Calculated properties

[r2SCAN] CsSrBiBr6 (P-31c), on the lattice of CsCaBiBr6: hole mass (harmonic mean over directions) = 5.311 m_e